First-principles data

PBEsol ΔSCF on r2SCAN geometries gives a pair made of a N substitutional on Se and a N substitutional on Se (NSe–NSe) in 2H-WSe2 (2H polytype, at the measured lattice, charge 0, atom: W with 2 N at 2.00 Å and 4 Se at 2.56 to 2.59 Å, 2.0 Å from the defect) (remark: such values missed their lab check, which had only other elements) a W 4f XPS chemical shift relative to the defect-free host of 0.32 eV. r2SCAN ΔSCF gives a W atom (bonded to 1 H at 1.86 Å, 2 O at 2.16 to 2.17 Å and 6 W at 2.66 to 3.41 Å; bonded to the added H; in the electrode's outer plane that the polarization points towards) at interstitial H (0.4 Å outside the electrode's outer plane that the polarization points towards) in a stack of orthorhombic Hf0.5Zr0.5O2 film between (001)-oriented tungsten electrodes, with 6.0 extra oxygen atoms per square nanometer (remark: atoms' shifts narrowly missed their lab check; one small model of the interface; the stack has a lower, rebuilt form) a W 4f chemical shift relative to the same atom in the absence of the defect of -0.04 eV.